Calculated properties

With hybrid DFT (HSE06), we obtain for molybdenum sesquioxide (Mo2O3) (R-3c) a theoretical bandgap of 0.00 eV.

Calculations on Mg3Nb6O11 (P-3m1) with DD-r2SCANH with spin-orbit coupling yield a theoretical bandgap of 1.44 eV.